w-AlN, Zr–B complex (ZrAl–BAl), charge 0, spin 1/2, about C1 symmetry, nucleus: Al with 4 N at 1.87 to 1.94 Å, 2.89 Å from the atom with the most spin
functional: DD-PBE0 on HSE06 geometries
remark: the isotropic part lacks core polarization
isotropic hyperfine parameter a for ²⁷Al: -3.12 MHz
b(²⁷Al) = (A_∥ − A_iso)/2: 2.64 MHz

alpha-Al2O3, N–Cl complex (NO–ClO), charge +1, spin 1/2, about C1 symmetry, nucleus: Al with 4 O at 1.75 to 2.13 Å, 1 N at 2.02 Å and 1 Cl at 2.15 Å, 2.02 Å from the atom with the most spin
functional: PBEsol on HSE06 geometries
remark: the isotropic part lacks core polarization
isotropic hyperfine parameter a for ²⁷Al: 3.83 MHz
b(²⁷Al) = (A_∥ − A_iso)/2: 2.69 MHz

sinoite (Si2N2O), Al–Al complex (AlSi–AlSi), charge -1, spin 1/2, about C1 symmetry, nucleus: Al with 1 O at 1.70 Å and 3 N at 1.81 to 1.87 Å, part of the defect, 1.87 Å from the atom with the most spin
functional: PBEsol on HSE06 geometries
remark: the isotropic part lacks core polarization
isotropic hyperfine parameter a for ²⁷Al: -18.5 MHz
b(²⁷Al) = (A_∥ − A_iso)/2: 0.47 MHz